DFT results

Q: What does r2SCAN+rVV10 give for a surface O atom (bonded to 2 Hf; 3.6 Å below the adsorbate-free surface's top heavy atom) beside intact adsorbed SiMe2(NMe2)2 on monoclinic HfO2 (-111) surface after fluorination (18.3 × 10¹⁴ F atoms/cm²) (adsorbed at an areal density of 0.76/nm²) (remark: the surface is metastable, as it has a lower form; a bond of the surface opens)?
A: The O-Hf bond length (min) is 1.89 Å and the longest O–Hf bond is 1.97 Å.